Computed values

Task: estimate the r2SCAN result for Cs5KTi2O7 (space group P2_1).
Answer: volume 23.3 Å3/atom

Task: estimate the PBEsol result for TlBi2 (space group P6/mmm).
Answer: electrical resistivity due to phonon scattering at room temperature along the least resistive direction, with spin-orbit interaction 40.38 μΩ cm, ρ_max/ρ_min over crystal directions (SOC included) 1.21, phonon-limited resistivity at 77 K from the Ziman formula, including spin-orbit coupling 11.16 μΩ cm, temperature coefficient of the phonon-limited resistivity at room temperature with spin-orbit coupling 0.336 % per K, τ_Drude (300 K, SOC) 2.7 fs and Drude plasma frequency ω_p from PBEsol with SOC 6.35 eV

Task: estimate the r2SCAN result for GaSiO2N (space group C2/m).
Answer: volume 9.4 Å3/atom

Q: What does r2SCAN give for HfTa3C2 (space group Pm)?
A: The E_form is -0.63 eV atom⁻¹.

Q: What does HSE06 give for ScNb3O6 (space group R-3c) (remark: without LO-TO splitting)?
A: The ω_max(Γ) is 731 cm-1.

Q: What does HSE06+D3 give for BeSnSb2 (space group I-42d)?
A: The calculated minimum vertical gap between the valence and conduction bands is 0.70 eV, the calculated density is 5.81 g/cm3 and the decomposition energy ΔE_d (compound minus competing phases) is 18 meV atom⁻¹.

Q: What does r2SCAN give for Pt2AuO6 (space group Pnnm)?
A: The magnetic moment is 0.00 μB/atom.

Q: What does HSE06 with spin-orbit coupling give for GeSb4Se4 (space group P-3m1)?
A: The SOC-included electronic gap at the HSE06 level is 0.17 eV, the E_inv (HSE06, negative for inverted bands) is -0.77 eV and the topologically nontrivial band gap calculated with HSE06 is 0.17 eV.

Q: What does r2SCAN give for Ba2Sc2O5 (space group P4/mmm)?
A: The volume is 15.7 Å3/atom.

Q: What does r2SCAN give for CdRh2S4 (space group Fd-3m)?
A: The E_form is -0.69 eV atom⁻¹.

Q: What does Boltzmann equation in PET-OMat, on a structure that the potential relaxed and DFT didn't give for ThRu2P2 (space group Pnma) (temperature: 300)?
A: The wave-like tunneling fraction of κ_L at room temperature from the Boltzmann transport equation with a machine learning potential is 1.44 %, the 4ph share of the total scattering rate of heat-carrying phonons at room temperature (phonon BTE with an ML potential) is 2.5 %, the thermal-conductivity-weighted median phonon mean free path at room temperature from the BTE with a machine-learning interatomic potential is 87.8 nm, the κ_L along a at room temperature (MLIP, BTE) is 8.57 W/m·K, the lattice thermal conductivity along the b axis at room temperature from the Boltzmann transport equation with a machine-learning potential is 10.39 W/m·K and the κ_ph ∥ c (300 K, BTE, ML potential) is 7.18 W/m·K.

Q: What does DD-r²SCANH with spin-orbit coupling give for Cd2GaF7 (space group C2/m)?
A: The calculated band-gap energy is 8.43 eV.